With HSE06, we obtain for missing O atom near the interface of an Al2SiO5 film on GaN(0001) (2.6 Å from the Ga-face GaN (0001) interface (interface 1) into the amorphous Al2SiO5, bonded to 2 Si) (remark: one site in one model) a total spin moment in charge state +2 of 0.00 μ_B and a shortest Si–Si internuclear distance across the vacancy with defect charge q = +2 of 3.98 Å.